First-principles data

According to optB88-vdW//r²SCAN+rVV10, the reaction O-H* + MoCl5 → O-MoCl4* + HCl at a full inhibitor layer of butylphosphonic acid (bound by BuPO3H2 + OH* → PC4H10O3* + H2O; 3.3 per nm²), less one molecule per cell, on OH-terminated amorphous HfO2 (6.7 OH nm⁻²) (supercell area of 1.19 nm²) (remark: not checked against measurements; from a constrained structure, not a true saddle; one patch of a glass that a learned potential made) has an energy of the transition state with respect to the separated reactants of -0.92 eV, an activation barrier from the adsorbed state of 0.57 eV and an ETS(inhibited) − ETS(uninhibited), each at its best site of 0.97 eV.
At the optB88-vdW//r²SCAN+rVV10 level, the reaction [C2H5O]* + MoO2Cl2 → Cl* + [C2H5O]MoO2Cl at a full inhibitor layer of ethanol (bound by EtOH → C2H5O* + ½ H2; 4.7 per nm²) on clean Cu(111) (supercell area of 1.48 nm²) (remark: not checked against measurements; a higher saddle may lie on the way) shows an energy of the transition state with respect to the separated reactants of -0.95 eV and an activation barrier from the adsorbed state of 0.62 eV.
According to rev-vdW-DF2//r²SCAN+rVV10, the reaction [C5H7N2]* + Ru(tmm)(CO)3 → [C5H7N2]Ru(tmm)(CO)2* + CO (Ru(tmm)(CO)3 = tricarbonyl(trimethylenemethane)ruthenium) at a full inhibitor layer of 1,3-dimethylimidazol-2-ylidene (bound by IMe → C5H7N2* + ½ H2; 3.8 per nm²) on bare Ru(0001) (1.57 nm² cell) (remark: not checked against measurements; from a constrained structure, not a true saddle) has an energy of the transition state with respect to the separated reactants of 4.13 eV and an activation barrier from the adsorbed state of 4.58 eV.
According to r²SCAN on r²SCAN+rVV10 geometries, the reaction P-O + HF → P-F + H-O of one molecule with one P-O bond in PSG with a 1:8 P:Si atomic ratio (modeled as Si32P4O74) (minimum encountered when sampling such bonds) (remark: barely checked against measurements; the glass is a bond-switching model; probably about 0.2 eV too low, to judge by coupled cluster on molecules; a higher saddle may lie on the way; the H passes by way of another atom) has a transition-state energy relative to the gas-phase molecule and pristine glass of 0.51 eV.
At the r²SCAN+rVV10 level, the etch step (*Si)GeBr3 + H(g) → *Si• + GeHBr3(g) (H• breaking the last Ge-Si back bond, from the Ge side) on Si(111) whose top-layer Si atoms each carry one H (cell area 1.15 nm²) (remark: this method missed its lab check on barriers; semilocal DFT tends to lower or remove radicals' barriers; the saddle covers only a later part of the step) shows an ETS − E_separated reactants of -0.14 eV.
According to PBE0-D3(BJ) on r²SCAN+rVV10 geometries, the reaction Si-O + HF → Si-F + H-O of one molecule with one Si-O bond in a-SiOCN (11 at.% H, Si40O40N18C10H14 supercell) (site-averaged over 3 representative bonds) (remark: barely checked against measurements; the glass is a bond-switching model; probably about 0.2 eV too low, to judge by coupled cluster on molecules; at some sites the attacked bond doesn't fully break; at some sites a higher saddle may lie on the way) has a transition-state energy relative to the gas-phase molecule and pristine glass of 1.28 eV and an Ea (from the molecule's lowest state next to the bond) of 1.79 eV.
At the HSE06-D3(BJ)//r²SCAN+rVV10 level, the reaction [C4H12NSi]* + Mo(cht)(CO)3 → [C4H12NSi]Mo(cht)(CO)2* + CO (Mo(cht)(CO)3 = tricarbonyl(cycloheptatriene)molybdenum) at a full inhibitor layer of bis(dimethylamino)dimethylsilane (bound by SiMe2(NMe2)2 + H* → SiC4H12N* + C2H7N; 1.8 per nm²), less one molecule per cell, on OH-terminated amorphous Al2O3 (7.2 OH nm⁻²) (supercell area of 1.11 nm²) (remark: not checked against measurements; from a constrained structure, not a true saddle; one patch of a glass that a learned potential made; the constraint may raise the top; the slab has a lower form) shows an energy of the transition state with respect to the separated reactants of 0.74 eV and an activation barrier from the adsorbed state of 1.87 eV.
According to rev-vdW-DF2//r²SCAN+rVV10, the reaction MoCl5 → MoCl4* + Cl* at a full inhibitor layer of hexafluoroacetylacetone (enol) (bound by Hhfac → C5HO2F6* + ½ H2; 2.0 per nm²), less one molecule per cell, on clean W(110) (supercell area of 1.48 nm²) (remark: not checked against measurements; from a constrained structure, not a true saddle) has an energy of the transition state with respect to the separated reactants of -5.66 eV and an ETS(inhibited) − ETS(uninhibited), each at its best site of 0.48 eV.